Calculated properties

| compound | space group | case | method | distance from Mg to its farthest first-shell neighbor [angstrom] | relative change in the (001) interplanar spacing [%] |
|---|---|---|---|---|---|
| Mg3ZnO4 | Cmmm | +2.4% biaxial strain in the (001) plane | DFT-r2SCAN | 2.158 | -1.145 |